DFT results

| Compound | Symmetry | Case | Functional | Remark | Result |
|---|---|---|---|---|---|
| MgTi5 | #187 | neutral titanium vacancy (V(Ti)) (site 3 of 3), 24-site supercell, μ_Ti at the Ti-rich limit | r2SCAN+rVV10 | doubtful: it includes the strain energy of another functional's geometry | formation energy 2.1 eV |
| Al3GaTe10 | P1 | - | HSE06+D3 | - | energy of mixing from Al2Te5 and Ga2Te5 in the C2/m structure 0.538 meV/atom |
| ThZn4 | #139 | - | N12 | - | density of states within about 0.4 eV of the Fermi level 0.598 states/eV per atom |
| SrAgCu | - | slab cut parallel to the (11-20) plane, thickness ~11 Å, Cd replacing the outermost Ag atoms | HSE06 | - | calculated band gap 0.0 eV |
| Au3Cu5Sn8 | #164 | neutral antisite copper on the gold sublattice (Cu(Au)) (site 1 of 2), 48-atom simulation cell, with respect to the elemental phases | r2SCAN+SOC | doubtful: it includes the strain energy of another functional's geometry | formation energy 0.5 eV |
| TiTaO4 | P2/c | (010) surface, 11.3 Å film | PET-OMat-S (machine-learned potential) | - | surface energy 1.3 J/m² |
| SrZnSbF | #129 | neutral native zinc interstitial (Zn(i)), cell size N_atoms = 32 | rMS-RPBEl | - | calculated gap between filled and empty levels 0.000 eV |
| SrLa2 | #139 | - | r2SCAN | - | volume 43 Å³ per atom |
| (010) CdHg4SeTe4 surface | #44 | film thickness 9.1 Å | PET-OMAD-S+D3(BJ) (machine-learned potential) | - | surface energy 0.4 J/m² |
| (11-20) Nb4B2SnS surface | #187 | film thickness 4.9 Å | LDA | doubtful: it includes the strain energy of another functional's geometry | surface energy 2.8 J/m² |
| ZnSiO3 ilmenite | - | tellurium dopant on a silicon site (Te(Si)), site fraction 1/8 | HSE06 | - | calculated widest gap near the Fermi level 3.467 eV; calculated gap between filled and empty levels 3.467 eV |
| MnNi2Cu | #139 | - | HSEsol | - | net magnetic moment 1.2 μB per atom |
| CsRh2As2 | I4/mmm | - | LDA | doubtful: it includes the strain energy of another functional's geometry | formation energy -0.6 eV per atom |
| HfSn3S2Se6 | #6 | chlorine dopant on a sulfur site (Cl(S)) (next to 3 Sn), site fraction 1/8 | r2SCAN | - | calculated gap between filled and empty levels 0.000 eV |
| (11-20) ScAl2 surface | #191 | film thickness 8.9 Å | LDA | doubtful: it includes the strain energy of another functional's geometry | surface energy 1.5 J/m² |
| SrIrNiZn | #160 | - | HSE06 | - | density of states within about 0.4 eV of the Fermi level 0.384 states/eV per atom |
| (110) ZnHfN2 surface | #122 | film thickness 6.6 Å | EV93 | - | electron affinity 2.4 eV |
| HfZrCoSi2 | #12 | - | PET-OMat-S (machine-learned potential) | - | formation energy -0.9 eV per atom |
| (100) BaPt2GeBi surface | #11 | film thickness 14.3 Å | PBEsol | - | work function 3.7 eV |
| HfFeNi4 | R3m | - | PBEsol | - | formation energy -0.3 eV per atom |
| (001) MgMnF4 surface | #15 | film thickness 3.6 Å | HISS | - | calculated band gap 6.6 eV |
| Fe3Pd5 | #123 | - | EAM (force field) | - | lowest optical phonon at the zone centre (negative if imaginary) 60.52 cm⁻¹ |
| (101) Nb4GaSb2 surface | #140 | film thickness 11.2 Å | PBEsol | - | work function 4.1 eV |
| (11-20) MgSc2Se surface | #166 | film thickness 9.0 Å | PBEsol | - | work function 3.2 eV |
| AcZn2VN4 | I-42m | - | r2SCAN | - | lattice constant a 5.370 Å; lattice constant c 7.349 Å |
| (100) Zr2PdH2 surface | #139 | film thickness 6.3 Å | r2SCAN | - | distance between the film's outermost nuclei 5.116 Å; shortest distance between two atoms 1.998 Å |
| Ba2Sn3O8 | #12 | - | optPBE-vdW | - | hole mass (harmonic mean over directions) 2.237 m_e |
| MgLu2TiO6 | P21/c | - | SOGGA | doubtful: it includes the strain energy of another functional's geometry | formation energy -3.3 eV per atom |
| Be2HgZnS4 | #8 | neutral sulfur vacancy (V(S)) (next to 1 Be, 2 Hg and 1 Zn), cell size N_atoms = 32 | v2-sregTM | - | calculated widest gap near the Fermi level 2.384 eV; calculated gap between filled and empty levels 2.384 eV |
| Co2Ni3Al2 | C2/m | (100) surface, 3.7 Å film | HSE06 | doubtful: the cells may be in different spin or electronic states, so their differences needn't come from the stated change | largest spin moment on one atom 1.861 μB |
| (010) VInF3 surface | #12 | film thickness 8.0 Å | r2SCAN+D3(BJ)-ATM | doubtful: it includes the strain energy of another functional's geometry | surface energy 0.5 J/m² |
| InAlSe2 | I4/mcm | - | SG4 | without LO-TO splitting | highest zone-center phonon frequency 426 cm⁻¹ |